Simulation summary

Cu3Ni2 (space group No. 12)
functional: MEAM (force field)
polycrystalline shear modulus in the Voigt-Reuss-Hill approximation: 66.57 GPa
E_VRH: 175.4 GPa
ν_H: 0.318
aggregate compressional wave velocity V_P: 5.279 km/s
shear sound speed (polycrystalline): 2.728 km/s
Debye temperature from elastic constants: 403.6 K

Fe2CoNi (space group Imm2)
functional: PET-OMat-S (machine-learned potential)
polycrystalline shear modulus in the Voigt-Reuss-Hill approximation: 43.17 GPa
E_VRH: 117.9 GPa
ν_H: 0.366
aggregate compressional wave velocity V_P: 4.906 km/s
shear sound speed (polycrystalline): 2.258 km/s
Debye temperature from elastic constants: 338.1 K